According to r²SCAN, Hf₆HgBi₂ [P-62m, hexagonal] has a formation energy of -0.13 eV per atom. According to PBEsol, Sn₂PbSi₃C₄Ge₂ [P1, triclinic] has a formation energy of 0.62 eV per atom. According to PBEsol, La2OSe2 [Cmc21] has a formation energy of -2.55 eV per atom. At the PET-OMAD-S (machine-learned potential) level, Sr₄PdAu₇Sn₂Ge₆ [I-42m, tetragonal] shows a formation energy of -0.57 eV per atom. At the r²SCAN level, Tl₄Cr₂F₂I₃Cl₃ [C2, monoclinic] shows a formation energy of -1.39 eV per atom. According to r²SCAN, ThTlTe₂Br [P2₁/m, monoclinic] has a formation energy of -1.31 eV per atom. At the PBEsol level, Y₄InGaO [Pm, monoclinic] shows a formation energy of -1.21 eV per atom. According to HSE06, Zn2ZrSn3O10 [Cm] has a formation energy of -1.93 eV per atom. At the LDA level, Cd₈S₆TeSe [Pm, monoclinic] shows a formation energy of -0.60 eV per atom. At the LAK level, Sr₂AuAsO₆ [C2/m, monoclinic] (remark: doubtful: it includes the strain energy of another functional's geometry) shows a formation energy of -1.95 eV per atom. At the r²SCAN level, NaAcPb₂Se₃S [Imm2, orthorhombic] shows a formation energy of -1.35 eV per atom. According to MACE-MPA-0 (machine-learned potential), LiAgSO₄ [I-4, tetragonal] has a formation energy of -1.54 eV per atom.